Sc3TiIr4 (P4/mmm), (110) surface, 8.7 Å film by r2SCAN+SOC => DOS near EF (about ±0.2 eV) 0.669 states/eV per atom
Pd2Ga2Al (P-3m1), (0001) surface, 10.3 Å film by DFT (r2SCAN) => DOS near EF (about ±0.2 eV) 0.259 states/eV per atom
monoclinic Ba₂In₂Bi₂P (#12) by hybrid DFT (HSE06) => DOS near EF (about ±0.2 eV) 0.233 states/eV per atom
Sc₄Ga₂O, (100) thin film, ≈8-Å-thick layer with the outermost Sc substituted by Y, indices in the ordered crystal's lattice basis by HISS => DOS near EF (about ±0.2 eV) 0.425 states/eV per atom
Ni2SeTe2 (P-1), (100) surface, 10.9 Å film by DFT (r2SCAN) => DOS near EF (about ±0.2 eV) 0.579 states/eV per atom
tetragonal Y₈Ti (#139) by r2SCAN+D3(BJ)-ATM+SOC => DOS near EF (about ±0.2 eV) 1.521 states/eV per atom
HfZr₂Rh₃, (001) thin film, ≈15-Å-thick layer with the outermost Rh substituted by Ir, indices in the ordered crystal's lattice basis by DFT (PBEsol) => DOS near EF (about ±0.2 eV) 0.489 states/eV per atom
L12 NbRu₃ (#221), (311)-oriented surface, 3.5 Å thin film by DFT (r2SCAN) => DOS near EF (about ±0.2 eV) 1.440 states/eV per atom
SrInP (P4/nmm), (100) surface, 10.7 Å film by hybrid DFT (HSE06) => DOS near EF (about ±0.2 eV) 0.222 states/eV per atom
Pd4Cu3Al2 (P-3m1), (10-11) surface, 9.9 Å film by DFT (PBEsol) (remark: doubtful) => DOS near EF (about ±0.2 eV) 0.425 states/eV per atom
hexagonal FeCo₄Pt (#191) by PBEsol+SOC => DOS near EF (about ±0.2 eV) 0.810 states/eV per atom, largest local magnetic moment (spin contribution) 2.627 Bohr magnetons, maximum absolute m_orb over all atomic sites 0.073 Bohr magnetons
CaIrIn4 (Pmma), (001) surface, 22.3 Å film by DFT (r2SCAN) => DOS near EF (about ±0.2 eV) 0.379 states/eV per atom
CaNiIn₂, (001) thin film, approx. thickness 8 Å, Cd instead of the outermost In by hybrid DFT (HSE06) => DOS near EF (about ±0.2 eV) 0.378 states/eV per atom
monoclinic Zr₆N₅ (#12), (110)-oriented surface, 4.6 Å thin film by hybrid DFT (HSE06) => DOS near EF (about ±0.2 eV) 0.504 states/eV per atom
tetragonal In₂GaTe₂Se (#107), (100)-oriented surface, 8.4 Å thin film by hybrid DFT (HSE06) => DOS near EF (about ±0.2 eV) 0.312 states/eV per atom
monoclinic Sr₂Pt₂Al₃ (#12), (100)-oriented surface, 4.9 Å thin film by r2SCAN+SOC (remark: doubtful) => DOS near EF (about ±0.2 eV) 0.550 states/eV per atom
tetragonal Pd₅Au₂Sb (#139), (100)-oriented surface, 4.1 Å thin film by hybrid DFT (HSE06) (remark: doubtful) => DOS near EF (about ±0.2 eV) 0.374 states/eV per atom
tetragonal NdFe₂Si₂ (#139), (101)-oriented surface, 7.3 Å thin film by DFT (PBEsol) => DOS near EF (about ±0.2 eV) 1.701 states/eV per atom, spin polarization near EF 35.17 %, largest local magnetic moment (spin contribution) 3.036 Bohr magnetons
SrAg₂In₅, (010) thin film, ≈12-Å-thick layer with the outermost In substituted by Tl, indices in the ordered crystal's lattice basis by hybrid DFT (HSE06) (remark: doubtful) => DOS near EF (about ±0.2 eV) 0.384 states/eV per atom
cubic TiPdNiSn (#216) by DFT (LDA) => DOS near EF (about ±0.2 eV) 0.666 states/eV per atom, average Fermi velocity 3.097 10⁵ m/s
orthorhombic SrBiAs (#63), (001)-oriented surface, 6.5 Å thin film by SG4 (remark: doubtful) => DOS near EF (about ±0.2 eV) 0.730 states/eV per atom
HfNb2Mo8 (C2/m), (110) surface, 9.3 Å film by hybrid DFT (HSE06) => DOS near EF (about ±0.2 eV) 0.694 states/eV per atom
Ta2NbAsP2 (Amm2), (010) surface, 19.9 Å film by hybrid DFT (HSE06) => DOS near EF (about ±0.2 eV) 0.181 states/eV per atom
tetragonal AgAl₃ (#129), (100)-oriented surface, 7.2 Å thin film by hybrid DFT (HSE06) (remark: doubtful) => DOS near EF (about ±0.2 eV) 0.337 states/eV per atom
WIr, (110) film, about 8 Å thick ({100} on the underlying cubic axes), with Co for the outermost Ir by DFT (PBEsol) => DOS near EF (about ±0.2 eV) 1.140 states/eV per atom, spin polarization near EF -10.01 %, largest local magnetic moment (spin contribution) 0.353 Bohr magnetons
tetragonal Mg₂PdSn₂ (#141), (001)-oriented surface, 9.8 Å thin film by sX-LDA (remark: doubtful) => DOS near EF (about ±0.2 eV) 0.376 states/eV per atom
Ta10Nb (C2/m), (001) surface, 7.1 Å film by HSE12s => DOS near EF (about ±0.2 eV) 0.772 states/eV per atom
hexagonal Mg₅Zn (#187), (11-20)-oriented surface, 6.3 Å thin film by DFT (r2SCAN) => DOS near EF (about ±0.2 eV) 0.449 states/eV per atom
tetragonal TiZn (#123), (101)-oriented surface, 4.5 Å thin film by hybrid DFT (HSE06) => DOS near EF (about ±0.2 eV) 1.139 states/eV per atom
tetragonal In₂SbTe (#123), (110)-oriented surface, 6.1 Å thin film by DFT (PBEsol) => DOS near EF (about ±0.2 eV) 0.359 states/eV per atom
AgTeSe4 (P2/c), (110) surface, 7.9 Å film by optPBE-vdW => DOS near EF (about ±0.2 eV) 0.449 states/eV per atom
orthorhombic LaRu₂GeN (#63), (100)-oriented surface, 7.9 Å thin film by HSEsol => DOS near EF (about ±0.2 eV) 0.491 states/eV per atom